Computed values

- calciotantite (Ta4CaO11): HSE06 lattice thermal conductivity in its best direction at 300 K by the Boltzmann equation in HSE06 3.20 W/(m K)
- ReCsO4 (I41/a): r2SCANh (remark: without LO-TO splitting) top optical phonon 1021 cm-1
- AlSc3Mg2S8(01-15) surface (R-3m): r2SCAN surface energy 0.78 J/m2
- Mg2Zr2TeO12B2 (C2): r2SCAN bulk modulus 165 GPa
- GaSiAsSe (R3m): TASK calculated excess of the least direct gap over the band gap in TASK 0.86 eV
- Ti4Al3Cs4BO16(102) surface (I-42m): r2SCAN surface energy 1.40 J/m2
- Ru2Ba3LiO9 (Cmcm): r2SCAN (remark: the magnetic order is undecided) largest atomic moment 1.13 μB, magnetisation 0.00 T
- Y5SbTe4 (I4/mmm): r2SCAN energy of formation -1.52 eV/atom
- NdAu2Al2 (P4/nmm): r2SCAN resistivity at 300 K of a square wire 8 nm wide in r2SCAN 29.7 μΩ cm
- RhSeBr (R3m): Meep, on r2SCAN with the gap of HSE06 wire-grid extinction ratio at 365 nm 35.0 dB, wire-grid transmittance at 365 nm 63 %
- pyrite-type PdF2(210) surface: r2SCAN surface energy 0.84 J/m2
- TiMgCuNaO4 (P21/m): r2SCAN+U (remark: without LO-TO splitting) top optical phonon 734 cm-1
- TcReTiTe (P4/nmm): r2SCAN net moment 0.00 μB/atom
- CuKTe (P63/mmc): r2SCAN+rVV10 energy of formation -0.69 eV/atom
- YPt2Be2 (I4/mmm), (116) surface: LDA work function 4.06 eV
- AcP (Fm-3m), (100) surface: r2SCAN ionization energy 3.68 eV